Computed values

| Formula | Space group | Functional | Result |
|---|---|---|---|
| Li4Mn2N2S | I4/mmm | r2SCAN+rVV10 | E_f -0.83 eV/atom |
| YCuZnAs₂ | P3m1 | DFT-r2SCAN | average volume per atom 19.5 Å^3/atom |
| KTiF₄ | P4/mmm | r2SCAN+U | mass density 2.68 g/cc; E_hull (compound itself excluded from the hull) 76 meV/atom |
| Li4NCl | R-3m | r2SCAN+rVV10 | average volume per atom 12.3 Å^3/atom |